Computed values

r2SCAN+rVV10 gives one Kr atom in vitreous La$_{2}$Si$_{2}$O$_{7}$ (at one cell's bottleneck, in a ring of 5 La and 5 O atoms, centred 1.63 Å from the nearest atom of the undisturbed glass, closest contact Kr to O 2.67 Å, at the transition state) (remark: a learned potential made the glass; bonds of the glass change; a lower path may be missing; the top is approximate, as no saddle converged) a highest harmonic eigenfrequency of the guest with the glass immobilised of 190 1/cm and a 2nd largest harmonic wavenumber of the guest species with the host immobilized of 140 1/cm. r2SCAN+rVV10 predicts that one Kr atom in vitreous TiSi$_{2}$O$_{6}$ (energetically preferred site in one glass model, centered 3.07 Å from the nearest atom of the unperturbed network, closest approach Kr–O at 3.17 Å, guest at rest) (remark: a learned potential made the glass) has a highest harmonic eigenfrequency of the guest with the glass immobilised of 80 1/cm, a 2nd largest harmonic wavenumber of the guest species with the host immobilized of 40 1/cm and a rigid-host harmonic frequency ω of guest mode 3 (in descending order of frequency) of 30 1/cm. r2SCAN+rVV10 predicts that one H2O molecule in vitreous As$_{2}$Se$_{3}$ (at the top of the barrier in one periodic cell's bottleneck, closest contact 2.15 Å between H of the gas and Se of the glass, opening centred 2.07 Å from the nearest atom of the undisturbed structure) (remark: a learned potential made the glass; one of the path's saddles is unconfirmed, so the barrier may be too low; a lower path may be missing) has a highest harmonic eigenfrequency of the guest with the glass immobilised of 3670 1/cm, a 2nd largest harmonic wavenumber of the guest species with the host immobilized of 3360 1/cm, a rigid-host harmonic frequency ω of guest mode 3 (in descending order of frequency) of 1550 1/cm, a 4th highest harmonic normal-mode frequency of the gas species with the glass network fixed of 580 1/cm, a 5th highest harmonic normal-mode frequency of the gas species with the glass network fixed of 470 1/cm and a 6th highest harmonic normal-mode frequency of the gas species with the glass network fixed of 350 1/cm. r2SCAN+rVV10 gives one Kr atom in amorphous Y2Si2O7 (at one cell's lowest site, centred 2.44 Å from the nearest atom of the undisturbed glass, closest contact Kr to O 2.82 Å, at rest) (remark: a learned potential made the glass; bonds of the glass change) a highest harmonic eigenfrequency of the guest with the glass immobilised of 150 1/cm, a 2nd largest harmonic wavenumber of the guest species with the host immobilized of 120 1/cm and a rigid-host harmonic frequency ω of guest mode 3 (in descending order of frequency) of 90 1/cm.